Computed values

With r2SCAN, we obtain for Ag$_{4}$Mg$_{2}$CaSr (space group Pmm2) a lattice constant a of 4.752 Å, a lattice constant b of 7.129 Å, a lattice constant c of 5.773 Å, a density of 5.160 g/cm³, a mean distance to the nearest neighbour of 2.906 Å and a shortest distance from Ca to its first shell of neighbours of 3.151 Å.
Calculations on Al$_{2}$NiSe$_{4}$ (space group C2/m) with RPA@r2SCAN (remark: not the ground state; doubtful) yield a formation energy of -0.72 eV/atom.
With r2SCAN, we obtain for CuNiCoZr (space group Pmmm) a formation energy of -0.18 eV/atom.
Calculations on In$_{4}$PdIrBa$_{2}$ (space group Amm2) with PBEsol yield a density of states within about 0.2 eV of the Fermi level of 0.436 states/eV per atom.